[MACE-MPA-0 (machine-learned potential)] Nb3TaO8 (space group Pmmm), (001) in-plane biaxial strain of +1.5%: average volume per atom = 12.4 Å³ per atom
[DFT-r2SCAN] Na2Si2O5 (space group P4/mmm): calculated minimum direct energy gap = 3.228 eV
[revPBE] Ga6P5As (space group P-4m2), -0.5% uniaxial strain along [100]: directional harmonic mean hole mass ⟨1/mh*⟩⁻¹ = 0.207 mₑ
[DFT-PBEsol] C (space group Fd-3m), +3.6% shear strain between [110] and [001]: lowest zone-centre optic mode frequency (negative when imaginary) = 1263 cm^-1, ⟨ε∞⟩ = 5.862, directionally averaged long-wavelength refractive index = 2.421; vs experiment: unstrained C (diamond, Fd-3m): electronic permittivity 5.7 (from n squared), refractive index 2.417 (visible light)
[DFT-PBEsol] NiCo2O4 (space group Fd-3m): mean density of states in a window of roughly ±0.4 eV centred on EF = 0.601 states/eV per atom, near-EF spin polarization = -58.91 %, maximum local spin moment = 1.176 μB
[DFT-PBE] SnSi2Ge3 (space group I-4m2): formation energy per atom = 0.07 eV atom⁻¹
[DFT-r2SCAN] FeV3O7 (space group R-3): maximum local spin moment = 3.960 μB
[DFT-PBEsol] zinc-blende HgS, in the CdS lattice: modulus of rigidity (Hill average) = 14.00 GPa, E_VRH = 39.35 GPa, elastic stiffness coefficient c11 = 78.56 GPa, elastic stiffness coefficient c12 = 64.65 GPa, elastic stiffness coefficient c44 = 22.30 GPa, Poisson's ratio (Hill) = 0.405; vs experiment: unstrained HgS (cubic, F-43m): C44 26.4 GPa; unstrained HgS (β, F-43m): C11 81.3 GPa (300 K), C12 62.2 GPa (300 K)
[PET-OMAD-S (machine-learned potential)] TiZr2NbSi8 (space group Amm2): modulus of rigidity (Hill average) = 93.44 GPa, E_VRH = 228.1 GPa, Poisson's ratio (Hill) = 0.220, longitudinal wave velocity of the polycrystalline aggregate = 7.245 km s⁻¹, isotropic aggregate VS = 4.339 km s⁻¹, Debye temperature from elastic constants = 576.0 K
[PBE0@PBE] Pd3P2S8 (space group P-3m1), (0001) in-plane biaxial strain of -1%: calculated minimum direct energy gap = 3.445 eV
[PET-OMat-S (machine-learned potential)] FeMoB8 (space group C2/m): formation energy per atom = -0.11 eV atom⁻¹
[PET-MAD-S 1.6 (machine-learned potential)] Cd2Br3I (space group P-6m2): formation energy per atom = -0.86 eV atom⁻¹